DFT results

At the SOGGA11 level, Sr2GaSiN (space group P21/m) shows a bulk modulus of 43 GPa.
According to r²SCAN, the (100) surface of La7Bi3N2 (space group Cmmm) (7.7 Å film) has a density of states within about 0.2 eV of the Fermi level of 0.901 states/eV per atom.
According to r²SCAN, La3Ni2Si3 (space group Cmcm) has a lattice constant a of 4.133 Å, a lattice constant b of 11.03 Å, a lattice constant c of 15.40 Å, a density of 5.854 g/cm³, a mean distance to the nearest neighbour of 2.647 Å and a shortest distance between two atoms of 2.396 Å.
At the GGA-PBEsol level, Cu3InSe4 (space group I-42m) shows a lowest optical phonon at the zone centre (negative if imaginary) of 64.13 cm⁻¹.